Calculated properties

Q: What does PBEsol (partly with r2SCAN force constants) + T-matrix and Boltzmann transport give for a substitutional Zn impurity at the C site in 3C-silicon carbide (1E20 defects/cm3 of charge +4, Zn shifted off its lattice site (interstitial-like, adjacent vacancy), phonon scattering by carriers not included) (remark: the same calculation in r2SCAN missed its lab check on dopants that give free carriers; from a small supercell, whose images affect the defect strongly)?
A: The average defect scattering rate of 2 THz phonons from mass contrast alone is 0.31 ns⁻¹, the average defect scattering rate of 3 THz phonons from mass contrast alone is 2.1 ns⁻¹, the average defect scattering rate of 4 THz phonons from mass contrast alone is 9.9 ns⁻¹, the average defect scattering rate of 6 THz phonons from mass contrast alone is 150 ns⁻¹, the average defect scattering rate of 8 THz phonons from mass contrast alone is 95 ns⁻¹ and the average defect scattering rate of 12 THz phonons from mass contrast alone is 59 ns⁻¹.

Task: estimate the r2SCAN + T-matrix and Boltzmann transport result for a substitutional Ta impurity at the Ge site in zinc-blende GeSi (ordered structure, charge state -1, 2 unpaired electrons, free-carrier scattering neglected, defect concentration 1 × 10²⁰ cm⁻³) (remark: this method missed its lab check on dopants that give free carriers; leaves out scattering by the defect's spin or reorientation; the real, disordered material conducts heat much less well).
Answer: average defect scattering rate of 0.5 THz phonons from mass contrast alone 0.023 ns⁻¹, average defect scattering rate of 1 THz phonons from mass contrast alone 0.47 ns⁻¹, average defect scattering rate of 1.5 THz phonons from mass contrast alone 4.2 ns⁻¹, average defect scattering rate of 2 THz phonons from mass contrast alone 48 ns⁻¹, average defect scattering rate of 3 THz phonons from mass contrast alone 56 ns⁻¹ and average defect scattering rate of 4 THz phonons from mass contrast alone 35 ns⁻¹

Task: estimate the PBEsol (partly with r2SCAN force constants) + T-matrix and Boltzmann transport result for Y on Zn's site in wurtzite ZnO (space group P63mc) (charge +1, no free-carrier scattering, 1e20 defects/cm³) (remark: the same calculation in r2SCAN missed its lab check on dopants that give free carriers).
Answer: average defect scattering rate of 1.5 THz phonons from mass contrast alone 0.16 ns⁻¹, average defect scattering rate of 2 THz phonons from mass contrast alone 0.74 ns⁻¹, average defect scattering rate of 3 THz phonons from mass contrast alone 7.1 ns⁻¹ and average defect scattering rate of 4 THz phonons from mass contrast alone 5.9 ns⁻¹